{"compound": "Y3ZrTi2N6 (yttrium zirconium titanium nitride)", "space_group": "C2/m", "method": "HISS", "electronic DOS in a window of about ±0.4 eV centered on the Fermi energy [states/eV per atom]": 0.238, "maximum phonon frequency at Γ (simulation cell) [cm-1]": 628.9}
{"compound": "CdGe2O5", "space_group": "C2/c", "method": "optB88-vdW", "remark": "doubtful: it includes the strain energy of another functional's geometry", "ΔEf [eV per atom]": -1.5}